## InGaZnO4 (amorphous, low density, 5.24 g/cm³), Ga atom (bonded to 4 O at 1.80 to 1.89 Å), defect-free, quenched sample 7
HSE06 on r2SCAN geometries results
remark: such values missed their lab check; a learned potential made the glass
quadrupole coupling C_Q of ⁷¹Ga: 24.5 MHz

## [Au(H2O)2]⁺(aq) + C6H4N3⁻(aq) ⇌ [Au(C6H4N3)(H2O)](aq) + H2O, ligand, in any protonation state: benzotriazole
ωB97M-V/SMD//B3LYP-D4 with no outer waters results
remark: this method missed its lab check; the method's mean absolute error on like measurements is 8.1 log units
log10 of the binding constant at 25 °C: 18.1
standard Gibbs energy of reaction at 25 °C: -103.6 kJ/mol